Relaxed structures from a DFT study of Cd on Ga's site next to Zn on Ga's site in GaP (F-43m)

They can include metastable forms and reference structures, such as a clean host or a free molecule. Learned potentials proposed many of the starting structures, and made any amorphous part.

A periodic cell (CdGa126P128Zn, charge -2), relaxed in HSE06:
256
Lattice="-10.9302 10.9302 10.9302 10.9302 -10.9302 10.9302 10.9302 10.9302 -10.9302" pbc="T T T"
Ga 10.933 8.196 -8.194
P 6.829 6.834 -6.83
P 12.296 6.829 -6.83
P 9.563 9.565 -6.831
Ga 5.462 5.467 -5.461
Ga 10.914 5.48 -5.459
Ga 8.19 8.206 -5.461
Ga 5.466 10.929 -5.461
Ga 8.192 13.658 -5.467
P 6.83 4.1 -4.097
P 12.269 4.125 -4.094
P 4.099 6.833 -4.094
P 9.551 6.843 -4.095
P 15.028 6.827 -4.099
P 6.828 9.567 -4.093
P 4.102 12.292 -4.094
Ga 10.924 2.741 -2.724
Ga 16.366 2.747 -2.718
Ga 8.186 5.476 -2.721
Ga 13.655 5.468 -2.726
Ga 5.463 8.199 -2.716
Ga 10.929 8.205 -2.733
Ga 2.74 10.921 -2.719
Ga 8.199 10.935 -2.726
Ga 5.47 13.664 -2.73
Ga 2.737 16.389 -2.728
P 6.83 1.369 -1.365
P 4.097 4.082 -1.383
P 9.555 4.106 -1.36
P 6.828 6.834 -1.354
P 12.29 6.837 -1.362
P 4.099 9.562 -1.352
P 9.57 9.565 -1.372
P 1.368 12.293 -1.362
P 6.831 12.303 -1.368
P 4.1 15.026 -1.363
P 1.375 17.757 -1.358
P 12.269 1.371 -1.34
P 15.025 4.126 -1.34
Ga 0.011 -0.005 0.012
Ga 5.462 0.004 0.001
Ga 10.914 0.007 0.015
Ga 2.727 2.733 -0.005
Ga 8.186 2.744 0.011
Ga 13.655 2.74 0.003
Ga 19.119 2.723 -0.01
Ga 5.434 5.463 -0.002
Ga 10.917 5.477 0.011
Ga 2.737 8.169 0.011
Ga 8.181 8.231 0.018
Ga 5.489 10.92 0.023
Ga 2.746 13.646 0.016
Ga 0.006 16.389 0.006
P 4.094 6.809 1.344
P 1.346 9.56 1.341
P 1.377 -1.367 1.377
P 6.829 -1.365 1.368
P 12.296 -1.365 1.364
P 4.099 1.371 1.367
P 9.551 1.37 1.377
P 15.028 1.366 1.362
P 20.489 1.362 1.364
P 1.356 4.088 1.363
P 6.828 4.111 1.369
P 12.29 4.104 1.372
P 17.76 4.098 1.364
P 9.551 6.836 1.371
P 6.835 9.568 1.375
P 12.291 9.565 1.367
P -1.365 12.295 1.367
P 4.099 12.284 1.378
P 1.37 15.023 1.37
P -1.363 17.758 1.371
Ga 10.933 -2.729 2.73
Ga 2.739 0.004 2.737
Ga 8.19 0.004 2.74
Ga 13.665 0 2.729
Ga 19.124 -0.004 2.728
Ga -0.006 2.728 2.727
Ga 5.463 2.749 2.733
Ga 10.929 2.732 2.739
Ga 16.393 2.732 2.729
Ga 2.737 5.476 2.704
Ga 13.657 5.469 2.737
Ga 0.008 8.192 2.727
Zn 5.451 8.179 2.714
Ga 10.911 8.205 2.739
Ga -2.727 10.928 2.735
Ga 2.722 10.891 2.746
Ga 8.204 10.947 2.691
Ga 0.003 13.659 2.743
Ga 5.49 13.665 2.717
Ga -2.734 16.395 2.736
Ga 2.739 16.384 2.741
Ga 8.181 5.483 2.765
P 4.016 9.478 4.013
P 6.909 12.363 4.02
P 12.307 -4.087 4.098
P 4.102 -1.367 4.101
P 9.563 -1.366 4.099
P 15.032 -1.364 4.098
P 1.367 1.37 4.099
P 6.828 1.373 4.102
P 12.3 1.362 4.099
P 17.757 1.363 4.097
P -1.378 4.088 4.097
P 4.099 4.113 4.097
P 9.57 4.093 4.1
P 15.028 4.098 4.098
P -4.098 6.833 4.098
P 1.346 6.806 4.094
P 6.835 6.84 4.103
P 12.291 6.832 4.1
P -1.361 9.564 4.098
P 9.547 9.564 4.099
P -4.097 12.294 4.102
P 1.364 12.303 4.1
P -1.37 15.033 4.101
P 4.1 15.017 4.1
Ga 2.722 8.211 5.426
Cd 5.441 10.912 5.447
Ga 10.941 -5.453 5.46
Ga 2.734 -2.736 5.464
Ga 8.194 -2.737 5.461
Ga 13.669 -2.727 5.469
Ga 0.002 0.003 5.463
Ga 5.466 0.004 5.464
Ga 10.932 -0.001 5.468
Ga 2.74 2.746 5.456
Ga 8.199 2.739 5.469
Ga 13.67 2.724 5.468
Ga 10.941 5.449 5.472
Ga -5.465 5.467 5.463
Ga -0.008 5.457 5.454
Ga 5.489 5.489 5.455
Ga -2.727 8.2 5.462
Ga 8.204 8.157 5.482
Ga 13.655 8.197 5.466
Ga 0.01 10.934 5.468
Ga 10.912 10.923 5.458
Ga -2.732 13.665 5.47
Ga 2.714 13.674 5.492
Ga 5.463 16.382 5.464
P 9.559 -4.101 6.827
P 1.37 -1.366 6.827
P 6.827 -1.368 6.827
P 12.297 -1.366 6.835
P -1.366 1.368 6.83
P 4.102 1.372 6.827
P 9.564 1.365 6.833
P -4.1 4.102 6.829
P 1.368 4.104 6.827
P 6.831 4.097 6.838
P 12.309 4.086 6.835
P -6.833 6.832 6.831
P -1.365 6.832 6.829
P 4.099 6.844 6.818
P 9.596 6.806 6.842
P -4.097 9.567 6.828
P 1.364 9.566 6.838
P 12.291 9.563 6.831
P -1.367 12.3 6.834
P 9.554 12.293 6.828
P 6.829 15.018 6.828
P 6.909 9.486 6.898
P 4.023 12.375 6.91
Ga 8.188 -5.475 8.188
Ga 13.657 -5.47 8.198
Ga 5.462 -2.736 8.196
Ga 10.924 -2.738 8.193
Ga 2.74 0.003 8.189
Ga 8.192 -0.001 8.193
Ga 0.006 2.738 8.191
Ga 5.47 2.735 8.199
Ga 10.936 2.726 8.203
Ga -2.73 5.47 8.192
Ga 2.746 5.481 8.181
Ga 8.205 5.461 8.2
Ga -5.466 8.204 8.192
Ga 0.003 8.208 8.194
Ga 5.49 8.183 8.199
Ga 10.935 8.189 8.205
Ga -2.732 10.935 8.2
Ga 8.207 10.897 8.205
Ga 2.714 10.958 8.209
Ga -5.47 13.655 8.189
P 9.558 -6.836 9.559
P 6.829 -4.101 9.563
P 12.286 -4.101 9.553
P 4.098 -1.366 9.563
P 9.553 -1.368 9.553
P 1.379 1.37 9.551
P 6.83 1.364 9.566
P -1.362 4.105 9.557
P 4.1 4.103 9.56
P 9.569 4.092 9.57
P -4.099 6.842 9.554
P 1.37 6.836 9.558
P 6.834 6.807 9.585
P -6.833 9.565 9.564
P -1.37 9.566 9.568
P 4.1 9.565 9.551
P 9.588 9.56 9.587
P 6.829 12.294 9.553
Ga 5.459 -5.45 10.945
Ga 10.928 -5.472 10.923
Ga 2.727 -2.728 10.934
Ga 8.196 -2.736 10.927
Ga 0.011 0.007 10.914
Ga 5.465 -0.002 10.932
Ga 10.922 -0.011 10.922
Ga -2.726 2.736 10.926
Ga 2.737 2.738 10.924
Ga 8.201 2.728 10.935
Ga -5.461 5.475 10.918
Ga 0.006 5.472 10.923
Ga 5.47 5.453 10.94
Ga -8.193 8.195 10.936
Ga -2.734 8.202 10.929
Ga 2.739 8.207 10.919
Ga 8.201 8.191 10.928
Ga 5.463 10.929 10.916
P 4.095 -4.087 12.308
P 9.56 -4.103 12.292
P 6.832 -1.367 12.298
P -1.334 1.377 12.271
P 4.097 1.366 12.297
P -4.097 4.12 12.272
P 1.375 4.107 12.292
P 6.831 4.089 12.306
P -6.83 6.828 12.299
P -1.364 6.836 12.293
P 4.1 6.834 12.293
P 6.83 9.563 12.291
Ga 8.196 -5.468 13.659
Ga 5.464 -2.726 13.669
Ga 2.725 0.001 13.662
Ga 0.004 2.741 13.654
Ga 5.464 2.727 13.669
Ga -2.729 5.463 13.656
Ga 2.737 5.471 13.66
Ga -5.464 8.194 13.664
Ga 5.466 8.199 13.659
P 4.094 -1.364 15.031
P 1.361 1.366 15.028
P -1.342 4.123 15.025
P 4.098 4.099 15.03
P -4.1 6.827 15.027
Ga 5.464 -0.002 16.393
Ga -2.723 2.74 16.362
Ga 2.726 2.73 16.392
P 4.095 1.36 17.755
P 1.363 4.097 17.759
Ga 2.726 -0.003 19.125
Ga -0.011 2.723 19.118
P 1.363 1.364 20.492

A periodic cell (CdGa126P128Zn, charge -2), relaxed in DD-r2SCAN (10.7% exact exchange):
256
Lattice="-10.8878 10.8878 10.8878 10.8878 -10.8878 10.8878 10.8878 10.8878 -10.8878" pbc="T T T"
Ga 10.89 8.164 -8.163
P 12.248 6.802 -6.804
P 9.525 9.527 -6.805
Ga 5.441 5.445 -5.44
Ga 10.87 5.458 -5.438
Ga 8.157 8.174 -5.44
Ga 13.611 8.162 -5.445
Ga 5.444 10.886 -5.44
Ga 8.159 13.605 -5.446
P 6.803 4.084 -4.081
P 12.221 4.109 -4.079
P 4.082 6.806 -4.078
P 9.513 6.816 -4.079
P 14.969 6.8 -4.083
P 6.8 9.53 -4.077
P 4.085 12.244 -4.078
Ga 10.881 2.73 -2.714
Ga 16.301 2.736 -2.707
Ga 13.601 5.446 -2.715
Ga 8.154 5.455 -2.711
Ga 5.441 8.167 -2.706
Ga 10.885 8.172 -2.722
Ga 2.728 10.879 -2.708
Ga 8.166 10.892 -2.715
Ga 5.448 13.61 -2.719
Ga 2.726 16.325 -2.717
P 6.803 1.363 -1.36
P 4.081 4.066 -1.378
P 9.517 4.089 -1.355
P 12.242 6.81 -1.357
P 9.532 9.528 -1.366
P 1.362 12.245 -1.357
P 6.803 12.254 -1.363
P 4.083 14.967 -1.358
P 1.369 17.688 -1.354
P 12.221 1.365 -1.335
P 14.966 4.109 -1.334
P 6.8 6.807 -1.349
P 4.083 9.525 -1.347
Ga 0.01 -0.006 0.012
Ga 5.441 0.004 0.001
Ga 10.87 0.006 0.015
Ga 2.716 2.722 -0.005
Ga 8.154 2.733 0.011
Ga 13.601 2.729 0.003
Ga 19.044 2.712 -0.01
Ga 5.412 5.442 -0.002
Ga 10.874 5.455 0.011
Ga 2.727 8.137 0.012
Ga 8.148 8.198 0.018
Ga 13.603 8.17 0.004
Ga 5.467 10.876 0.024
Ga 2.735 13.593 0.016
Ga 0.005 16.325 0.006
P 4.081 6.784 1.341
P 1.34 9.522 1.335
P 1.371 -1.362 1.372
P 6.801 -1.36 1.363
P 12.248 -1.36 1.359
P 4.082 1.365 1.362
P 9.513 1.364 1.372
P 14.969 1.361 1.357
P 20.409 1.356 1.359
P 1.35 4.073 1.358
P 6.8 4.095 1.364
P 12.242 4.087 1.366
P 17.69 4.082 1.359
P 9.513 6.809 1.366
P 6.804 9.528 1.372
P 12.243 9.528 1.361
P -1.36 12.246 1.362
P 4.083 12.236 1.373
P 1.364 14.965 1.365
P -1.359 17.689 1.366
P 4.084 17.689 1.363
Ga 10.89 -2.719 2.72
Ga 2.728 0.003 2.727
Ga 8.157 0.004 2.73
Ga 13.611 -0.001 2.719
Ga 19.05 -0.004 2.717
Ga -0.007 2.717 2.716
Ga 5.441 2.738 2.723
Ga 10.885 2.721 2.729
Ga 16.328 2.72 2.718
Ga 13.603 5.447 2.726
Ga 2.727 5.455 2.694
Zn 5.429 8.146 2.702
Ga 0.007 8.16 2.716
Ga 10.869 8.172 2.729
Ga 2.711 10.847 2.734
Ga -2.717 10.885 2.724
Ga 8.171 10.903 2.681
Ga 0.003 13.605 2.733
Ga 5.468 13.611 2.707
Ga -2.724 16.331 2.726
Ga 2.728 16.32 2.73
Ga 8.148 5.462 2.754
P 4.001 9.436 3.993
P 6.883 12.316 4.003
P 12.259 -4.072 4.082
P 17.689 -4.081 4.084
P 4.085 -1.362 4.085
P 9.525 -1.361 4.083
P 14.973 -1.359 4.082
P 1.361 1.364 4.083
P 6.8 1.367 4.086
P 12.251 1.356 4.083
P 17.688 1.357 4.081
P -1.373 4.072 4.081
P 4.083 4.097 4.081
P 9.532 4.078 4.084
P 14.969 4.082 4.082
P -4.083 6.806 4.082
P 1.34 6.779 4.079
P 6.804 6.816 4.084
P 12.243 6.805 4.084
P -1.356 9.526 4.082
P 9.509 9.526 4.083
P -4.082 12.246 4.086
P 1.359 12.254 4.084
P -1.365 14.974 4.085
P 4.083 14.958 4.084
Ga 10.898 -5.432 5.438
Ga 8.162 -2.727 5.44
Ga 13.615 -2.717 5.448
Ga 0.001 0.003 5.442
Ga 5.444 0.004 5.443
Ga 10.889 -0.002 5.447
Ga 2.728 2.735 5.435
Ga 8.166 2.729 5.448
Ga 13.617 2.713 5.447
Ga -0.009 5.435 5.432
Ga 5.467 5.468 5.432
Ga -2.717 8.168 5.441
Ga 2.711 8.178 5.404
Ga 13.602 8.165 5.445
Ga 0.01 10.891 5.447
Cd 5.42 10.868 5.424
Ga 10.869 10.881 5.437
Ga -2.722 13.612 5.448
Ga 5.441 16.318 5.443
Ga 10.898 5.427 5.45
Ga 8.171 8.124 5.459
Ga 2.702 13.621 5.471
P 9.522 -4.085 6.8
P 1.364 -1.361 6.801
P 6.8 -1.363 6.801
P 12.249 -1.361 6.808
P -1.361 1.362 6.804
P 4.085 1.366 6.8
P 9.526 1.36 6.806
P -4.085 4.085 6.802
P 1.362 4.087 6.801
P 6.803 4.081 6.811
P 12.261 4.07 6.808
P -1.36 6.805 6.803
P 4.083 6.817 6.792
P 9.558 6.779 6.815
P 14.968 6.805 6.805
P -4.082 9.53 6.802
P 1.359 9.528 6.811
P 12.243 9.526 6.804
P 9.516 12.245 6.801
P -1.362 12.251 6.808
P 6.802 14.959 6.802
P 6.883 9.447 6.872
P 4.006 12.327 6.883
Ga 2.735 5.459 8.149
Ga 8.156 -5.454 8.157
Ga 13.604 -5.45 8.166
Ga 5.44 -2.726 8.165
Ga 10.881 -2.728 8.161
Ga 2.729 0.003 8.157
Ga 8.159 -0.002 8.161
Ga 0.005 2.727 8.159
Ga 5.448 2.724 8.166
Ga 10.893 2.715 8.171
Ga -2.72 5.449 8.161
Ga 8.172 5.439 8.168
Ga -5.445 8.172 8.16
Ga 0.003 8.176 8.161
Ga 5.468 8.151 8.168
Ga 10.891 8.157 8.173
Ga -2.722 10.892 8.168
Ga 2.702 10.915 8.177
Ga 8.175 10.855 8.173
Ga -5.45 13.602 8.158
P 9.52 -6.81 9.522
P 6.802 -4.085 9.526
P 12.238 -4.086 9.517
P 4.082 -1.362 9.526
P 9.515 -1.363 9.516
P 1.373 1.364 9.514
P 6.803 1.358 9.529
P -1.357 4.088 9.52
P 4.083 4.086 9.523
P 9.531 4.076 9.533
P -4.084 6.815 9.517
P 1.364 6.809 9.521
P 6.806 6.78 9.548
P -6.807 9.528 9.527
P -1.365 9.528 9.53
P 4.083 9.528 9.514
P 6.802 12.245 9.516
P 9.55 9.523 9.55
Ga 10.885 -5.451 10.881
Ga 5.437 -5.43 10.902
Ga 8.164 -2.726 10.885
Ga 0.01 0.006 10.871
Ga 5.443 -0.002 10.889
Ga 10.879 -0.012 10.88
Ga -2.716 2.724 10.883
Ga 2.726 2.726 10.881
Ga 8.168 2.717 10.893
Ga 0.005 5.45 10.881
Ga 5.448 5.431 10.897
Ga -5.44 5.453 10.875
Ga -8.162 8.163 10.894
Ga -2.724 8.169 10.887
Ga 2.728 8.174 10.876
Ga 8.169 8.159 10.886
Ga 5.441 10.886 10.874
P 9.522 -4.087 12.245
P -1.33 1.371 12.223
P 4.081 1.36 12.249
P -4.082 4.104 12.224
P 1.369 4.09 12.244
P -1.359 6.809 12.245
P 4.084 6.807 12.245
P 6.803 9.525 12.244
P 4.079 -4.072 12.26
P 6.805 -1.362 12.25
P 6.804 4.072 12.259
Ga 8.164 -5.447 13.606
Ga 5.442 -2.716 13.616
Ga 2.714 0.001 13.609
Ga 0.003 2.729 13.601
Ga 5.442 2.716 13.616
Ga -2.719 5.442 13.603
Ga 2.726 5.449 13.607
Ga -5.444 8.162 13.611
Ga 5.444 8.167 13.606
P 4.078 -1.36 14.972
P 1.355 1.36 14.97
P -1.337 4.106 14.967
P 4.081 4.083 14.972
P -4.085 6.8 14.969
Ga 5.443 -5.443 16.33
Ga 5.442 -0.002 16.33
Ga -2.713 2.729 16.299
Ga 2.715 2.719 16.329
P 4.079 1.354 17.686
P 1.357 4.081 17.69
Ga -0.012 2.712 19.044
Ga 2.715 -0.003 19.051
P 1.357 1.358 20.413

A periodic cell (CdGa126P128Zn), relaxed in r2SCAN:
256
Lattice="-10.9039 10.9039 10.9039 10.9039 -10.9039 10.9039 10.9039 10.9039 -10.9039" pbc="T T T"
Ga 10.902 8.178 -8.178
P 6.824 6.813 -6.802
P 12.266 6.815 -6.814
P 9.54 9.54 -6.816
Ga 10.906 5.451 -5.45
Ga 8.174 13.624 -5.461
Ga 5.456 5.451 -5.447
Ga 16.353 5.452 -5.447
Ga 8.184 8.182 -5.445
Ga 13.622 8.179 -5.445
Ga 5.452 10.905 -5.447
P 4.09 6.814 -4.086
P 9.544 6.813 -4.086
P 14.989 6.815 -4.087
P 6.814 9.539 -4.086
P 9.533 12.264 -4.091
P 6.791 14.965 -4.093
Ga 5.451 2.726 -2.727
Ga 16.368 2.737 -2.728
Ga 13.628 5.449 -2.727
Ga 8.181 5.451 -2.724
Ga 5.453 8.178 -2.725
Ga 10.905 8.182 -2.727
Ga 8.177 10.906 -2.729
Ga 5.44 13.616 -2.728
Ga 2.728 16.357 -2.727
P 6.813 1.364 -1.358
P 4.088 4.089 -1.362
P 9.543 4.085 -1.363
P 14.989 4.086 -1.365
P 1.36 6.816 -1.362
P 6.817 6.814 -1.364
P 12.265 6.814 -1.367
P 4.09 9.542 -1.364
P 9.545 9.545 -1.367
P 1.362 12.269 -1.364
P 6.817 12.27 -1.365
P 4.091 14.995 -1.365
Ga 5.45 -0.002 0.003
Ga 10.897 0.021 0.028
Ga 2.723 2.725 -0.003
Ga 8.179 2.727 0.003
Ga 13.626 2.721 -0.002
Ga 19.077 2.719 -0.006
Ga 16.349 5.45 -0.006
Ga 5.452 5.454 -0.002
Ga 10.906 5.45 -0.001
Ga 2.728 8.179 -0.002
Ga 8.188 8.18 -0.009
Ga 13.624 8.18 -0.005
Ga 5.458 10.908 -0.006
Ga 2.727 13.636 -0.006
Ga 2.726 19.079 -0.001
P 20.44 1.348 1.346
P 6.829 9.545 1.346
P 6.79 -1.36 1.393
P 12.267 -1.352 1.385
P 17.717 -1.364 1.364
P 4.086 1.364 1.364
P 9.537 1.387 1.393
P 14.99 1.36 1.363
P 1.362 4.087 1.359
P 6.813 4.091 1.364
P 12.266 4.088 1.364
P 17.71 4.083 1.351
P 4.09 6.815 1.359
P 9.545 6.816 1.358
P 14.983 6.813 1.354
P 1.363 9.541 1.36
P -1.364 12.267 1.362
P 4.094 12.275 1.351
P 1.364 15.002 1.354
P 1.361 20.439 1.358
Ga 5.435 -2.727 2.744
Ga 10.901 -2.724 2.731
Ga 16.368 -2.719 2.745
Ga 2.72 -0.005 2.721
Ga 8.172 0.005 2.733
Ga 13.631 0.006 2.737
Ga 19.079 -0.003 2.723
Ga -0.006 2.705 2.702
Ga 5.444 2.733 2.728
Ga 10.904 2.742 2.744
Ga 16.352 2.722 2.723
Ga 2.722 5.455 2.724
Ga 8.182 5.456 2.721
Ga 13.627 5.451 2.725
Ga 0.006 8.171 2.724
Ga 5.471 8.183 2.702
Ga 10.903 8.178 2.726
Ga -2.721 10.898 2.726
Ga 2.734 10.912 2.711
Ga 8.18 10.905 2.723
Ga 0.002 13.642 2.712
Ga 5.454 13.633 2.723
Ga -2.724 16.359 2.73
Ga 2.726 16.358 2.725
P -1.375 4.058 4.048
P 4.119 9.552 4.048
P 6.808 -4.088 4.098
P 12.266 -4.089 4.096
P 4.077 -1.359 4.1
P 9.536 -1.359 4.096
P 14.994 -1.361 4.099
P 1.358 1.356 4.076
P 6.806 1.371 4.096
P 12.264 1.369 4.098
P 17.713 1.357 4.084
P 4.082 4.095 4.094
P 9.536 4.1 4.1
P 14.988 4.086 4.086
P 1.365 6.812 4.096
P 6.821 6.819 4.076
P 12.266 6.815 4.09
P -1.354 9.531 4.095
P 9.541 9.541 4.088
P -4.084 12.26 4.093
P 1.371 12.285 4.064
P 6.82 12.271 4.084
P -1.36 14.989 4.091
P 4.091 14.997 4.086
Ga -0.004 0.005 5.449
Ga 2.693 2.739 5.447
Ga -0.017 5.405 5.416
Ga 16.354 5.445 5.448
Ga 5.438 5.484 5.447
Ga -2.732 8.146 5.43
Ga 2.772 8.194 5.416
Ga 8.172 8.181 5.449
Ga 0.031 10.909 5.43
Ga 5.456 10.907 5.443
Ga 2.732 13.631 5.448
Ga 10.902 -5.453 5.455
Ga 8.173 -2.724 5.455
Ga 13.63 -2.725 5.455
Ga 5.441 0.009 5.456
Ga 10.901 0.004 5.455
Ga 8.168 2.736 5.456
Ga 13.629 2.728 5.457
Ga 10.902 5.459 5.459
Ga 13.629 8.175 5.454
Ga -5.445 10.894 5.456
Ga 10.899 10.897 5.459
Ga -2.717 13.622 5.456
Ga 8.176 13.629 5.456
P -1.423 6.715 6.742
P 1.461 9.6 6.742
P 6.822 -6.806 6.817
P 12.267 -6.817 6.818
P 9.54 -4.085 6.817
P 1.359 -1.358 6.816
P 6.807 -1.358 6.817
P 12.262 -1.363 6.817
P 4.075 1.377 6.813
P 9.535 1.37 6.817
P 14.983 1.355 6.817
P 1.356 4.093 6.811
P 6.8 4.102 6.813
P 12.265 4.092 6.817
P -6.811 6.814 6.814
P 4.083 6.821 6.811
P 9.535 6.818 6.816
P -4.073 9.526 6.816
P 6.817 9.547 6.813
P 12.268 9.537 6.818
P -1.349 12.25 6.816
P -6.81 12.26 6.818
P 4.116 12.29 6.81
P -4.083 14.987 6.818
P 1.363 14.988 6.814
Zn 2.714 5.463 8.126
Ga 10.903 -8.18 8.179
Ga 13.628 -5.451 8.177
Ga 8.181 -5.448 8.179
Ga 5.448 -2.725 8.179
Ga 10.901 -2.724 8.176
Ga 2.721 0.011 8.178
Ga 8.17 0.007 8.174
Ga 13.625 -0.004 8.179
Ga 0.002 2.741 8.152
Ga 10.902 2.729 8.179
Ga 5.425 2.752 8.176
Ga -2.743 5.427 8.155
Ga 8.166 5.456 8.178
Ga -5.445 8.172 8.18
Cd 0.026 8.151 8.16
Ga 5.436 8.175 8.152
Ga 10.899 8.175 8.177
Ga -8.178 10.9 8.18
Ga -2.717 10.894 8.185
Ga 2.75 10.92 8.155
Ga 8.175 10.904 8.175
Ga 0.005 13.622 8.18
P 9.539 -6.817 9.54
P 6.812 -4.089 9.54
P 4.085 -1.36 9.54
P 9.535 -1.358 9.541
P 1.357 1.372 9.539
P 6.803 1.373 9.54
P -1.358 4.092 9.542
P 9.537 4.092 9.54
P -4.081 6.811 9.541
P 6.805 6.82 9.539
P 12.267 6.816 9.537
P -6.812 9.538 9.541
P 4.084 9.535 9.542
P 9.536 9.535 9.536
P -9.541 12.263 9.54
P 1.366 12.258 9.541
P 6.811 12.263 9.539
P 4.072 4.104 9.56
P -1.413 9.59 9.649
P 1.472 6.705 9.673
Ga 10.902 -5.455 10.901
Ga 8.175 -2.727 10.901
Ga 0.002 0.007 10.901
Ga 5.446 0.004 10.9
Ga 10.904 0.002 10.901
Ga -2.72 2.733 10.898
Ga 2.723 2.737 10.899
Ga 8.173 2.731 10.9
Ga 0.001 5.446 10.932
Ga -5.448 5.455 10.902
Ga 5.44 5.454 10.899
Ga 10.901 5.457 10.899
Ga -2.748 8.184 10.932
Ga 2.73 8.176 10.932
Ga 8.17 8.175 10.901
Ga 5.444 10.897 10.898
Ga 10.901 10.893 10.895
P 9.539 -4.09 12.264
P 1.361 -1.362 12.266
P 6.814 -1.363 12.266
P -1.363 1.364 12.268
P 4.087 1.36 12.274
P -4.087 4.091 12.267
P 1.363 4.064 12.302
P 6.817 4.09 12.274
P -6.815 6.815 12.268
P -1.375 6.814 12.289
P 4.113 6.814 12.302
P 9.539 6.815 12.266
Ga 8.169 -5.461 13.615
Ga 5.439 -2.729 13.616
Ga 2.721 -0.003 13.634
Ga -0.008 2.712 13.649
Ga 5.451 2.726 13.63
Ga -2.733 5.449 13.641
Ga 2.725 5.452 13.636
P 6.796 -4.098 14.968
P 4.092 -1.367 14.995
P 1.364 1.353 15.006
P -1.366 4.087 15.002
P 4.092 4.084 15.003
Ga 2.726 2.721 16.361
P -1.363 1.363 17.721
